DFT results

Compound	Space group	Case	Theory	Remark	net magnetic moment of the simulation cell (spin only) [Bohr magnetons]	Largest single-site spin moment (m_max) [Bohr magnetons]
tungsten manganese silicide WMn2Si	P4/mmm, tetragonal	Al-on-Si substitution (AlSi), 1 in 8	DFT-PBEsol	doubtful	0.417	0.027